When the gas-phase reaction Rh(iPr-amd)(C2H4)2 + H2 → RhH(C2H4)2 + HiPr-amd (iPr-amd: N,N'-diisopropylacetamidinato) is calculated with PBE0-D3(BJ) (remark: not checked against measurements; the saddle lies below the separated products; oxidative addition wasn't searched), the enthalpy of activation, ΔH‡, at T = 298 K for a single step, with separated reactants as the zero of enthalpy is 59.7 kJ/mol and the single-step activation entropy from isolated reactants at T = 298 K, p = 1 bar is -123 J/(mol K).
When the dissociative attachment process e + NiClBr → Cl + NiBr⁻ in the gas phase is calculated with r2SCAN-D4//ωB97X-D3(BJ) (remark: not checked against measurements; a ground state's spin is unsure), the thermodynamic threshold energy at 0 K is 2.57 eV.
When zb-Al₀.₆₇Sc₀.₃₃N:Y with Y on 4.17% of cation sites (zero external stress, random alloy modelled by one Al₃₀Sc₁₆Y₂N₄₈ SQS) is calculated with PBEsol (remark: not checked against measurements), the E − E_wz is 118.8 meV per formula unit.
When A15 Nb₃Bi (r2SCAN-optimized geometry) is calculated with r2SCAN + spin-orbit coupling, the ⟨v_F⟩ is 3.18 ×10⁵ m/s.